Computed values

ErMoO4Cl (C2/m), Cr on Mo's site, in the growth that favours it most
functional: r2SCAN with HSE06 band edges
remark: further charges may be stable
E_form (E_F at midgap): 1.64 eV

Sr2Ge3O8 (C2/m), N on O's site, site 4i at 0.09 0 0.4, in the growth that favours it most
functional: r2SCAN with HSE06 band edges
E_form (E_F at midgap): 2.88 eV